Computed values

At the DFT-LDA level, As substituting for Sn in GeSi2C2Sn (I-4m2) (1 in 5) shows a substitution energy of 0.88 eV. At the MACE-MPA-0 (machine-learned potential) level, a neutral native Mg interstitial in magnesium titanate (No. 2) (30-atom cell, from the pure elements) shows a formation energy of 0.00 eV. According to DFT (PBE), a N dopant on an O site (3-fold site) in sodium bismuth titanate (No. 12) (1 in 18) has a lattice constant a of 10.85 Å, a lattice constant b of 5.465 Å, a lattice constant c of 5.681 Å, a mean distance from the doped site to its 2 nearest neighbours of 2.001 Å and a change in volume per atom of -0.856 %. According to DFT (PBEsol), an ultrathin sheet of Sb₄Se₃Te₃ (remark: doubtful) has an ionization potential of 5.13 eV.